Simulation summary

formula & space group & system & functional & remark & result \\
\hline
NiCuAl & Imma & - & DFT (r2SCAN) & - & average DOS within approximately ±0.2 eV of the Fermi level 0.481 states/eV per atom \\
AlNiCo & P3m1 & - & DFT (PBEsol) & - & average DOS within approximately ±0.2 eV of the Fermi level 1.012 states/eV per atom; spin polarisation near the Fermi level -49.84 %; largest local magnetic moment (spin contribution) 1.720 μB \\
LiAu$_{5}$ & P-62m & - & DFT (r2SCAN) & - & average DOS within approximately ±0.2 eV of the Fermi level 0.263 states/eV per atom \\
BiSnCaBaO$_{6}$ & F-43m & on the lattice of BaSrSnBiO6 & DFT (LDA) & - & average DOS within approximately ±0.2 eV of the Fermi level 0.108 states/eV per atom \\
NbTi$_{2}$SiGe$_{5}$ & C2 & at 4 GPa & DFT (PBEsol) & - & average DOS within approximately ±0.2 eV of the Fermi level 0.321 states/eV per atom \\
SnInNiPd & P4mm & -3.6% uniaxial strain along [001] & DFT (PBEsol) & - & average DOS within approximately ±0.2 eV of the Fermi level 0.370 states/eV per atom; average v$_{F}$ 6.719 10⁵ m/s; ΔE vs. the undeformed cell 11.79 meV atom⁻¹; tension-positive uniaxial stress -6.355 GPa \\
SnS$_{3}$ & P4/nmm & - & DFT (r2SCAN) & doubtful & average DOS within approximately ±0.2 eV of the Fermi level 0.271 states/eV per atom \\
SnGeTe$_{3}$ & P-31m & -2% biaxial strain in the (0001) plane & rev-vdW-DF2 & - & average DOS within approximately ±0.2 eV of the Fermi level 0.358 states/eV per atom; ΔE vs. the undeformed cell 4.828 meV atom⁻¹; average in-plane stress (tensile positive) -1.277 GPa \\